Calculated properties

Within r2SCAN meta-GGA, MoPt2-type VPt<sub>2</sub> is found to have a Fermi-level DOS including spin-orbit effects of 0.52 per eV per atom and a spin-orbit-corrected cohesive energy E<sub>coh</sub> of 5.57 eV/atom. Within r²SCAN+U, Ag<sub>5</sub>Ni<sub>2</sub>F<sub>12</sub> (No. 12) is found to have a conduction-band density-of-states effective mass of 6.0 m0, an effective density of states at the conduction band edge at 300 K of 3.7e+20 cm⁻³, a gap to the next-higher conduction band in the same spin channel of 0.01 eV, a spin splitting between the conduction band edges of 0.04 eV, a hole eff. mass of 14 m0 and a density of states effective mass of holes of 16 m0. Sr<sub>2</sub>LaRh (No. 129) was studied in r2SCAN meta-GGA, where its first-neighbor distance r(La–Rh) equals 2.92 Å, its first-neighbor distance r(Sr–Rh) equals 2.92 Å and its d<sub>NN</sub>(Sr–Sr) equals 4.13 Å. BaHf(PO4)2 (C2/m) was studied in r2SCAN meta-GGA, where its bulk/shear modulus ratio equals 1.66, its longitudinal sound velocity equals 4.93 km/s, its shear-wave speed c<sub>s</sub> equals 2.85 km/s, its average sound speed v<sub>avg</sub> equals 3.16 km/s, its T<sub>D</sub> equals 382 K and its minimal lattice thermal conductivity (k<sub>min</sub>) equals 0.98 W/(m·K). Within r2SCAN meta-GGA, Ag<sub>5</sub>SF<sub>4</sub> (No. 87) is found to have a real dielectric function ε<sub>1</sub>(633 nm) of 2.9 and an imaginary relative permittivity (2nk) at 633 nm of 1.9. VCrMn<sub>2</sub> (No. 123) was studied in r2SCAN meta-GGA, where its mean imaginary part of the interband dielectric function from 800 to 2500 nm equals 13. Y<sub>2</sub>Pd<sub>3</sub>Au<sub>3</sub> (No. 155) was studied in r2SCAN meta-GGA, where its enthalpy of formation equals -0.76 eV/atom. Within r²SCAN+rVV10, Cs2PdBr4 (P4/mmm) is found to have a calculated electronic band gap of 1.64 eV. Rb<sub>2</sub>Li<sub>2</sub>ThS<sub>4</sub> (No. 12) was studied in r²SCAN+rVV10 shifted to the HSE06 gap, where its RI (long-wavelength limit) equals 2.08, its clamped-ion dielectric permittivity ε(∞) equals 4.33, its refractive index at 589 nm equals 2.16, its double refraction at long wavelengths equals 0.079, its 589 nm birefringence equals 0.096 and its Abbe no. equals 17. Within r2SCAN meta-GGA, RhSbS3 (Pnma) is found to have a rate of change of the band gap with pressure of -22.4 meV/GPa, a calculated hydrostatic deformation potential of the gap (dE_g/dlnV) of 1.13 eV, a calculated volume deformation potential of the minimum direct band gap of 1.42 eV and a bulk modulus B of 50.5 GPa. Y3Mg3RhAu2 (P-62m) was studied in r2SCAN meta-GGA, where its G-modulus equals 19.9 GPa, its Young's modulus (Y) equals 55.0 GPa, its Poisson's ratio equals 0.38, its crystal density equals 6.99 g/cc, its bulk modulus B equals 78.0 GPa and its universal anisotropy index (5G_V/G<sub>R</sub> + K<sub>V</sub>/K<sub>R</sub> − 6) equals 0.66. BaRhBiSb (No. 129) was studied in r²SCAN+rVV10, where its reflectance at 450 nm equals 41 %, its reflectance at 550 nm equals 42 %, its reflectance at 633 nm equals 57 % and its reflectance at 650 nm equals 59 %.